ωB97M(2)//PBE0-D3(BJ) run on gas-phase reaction LaCl3(PH3) → LaCl3 + PH3 (remark: not checked against measurements) finished: bond dissociation enthalpy at 298 K = 66.2 kJ/mol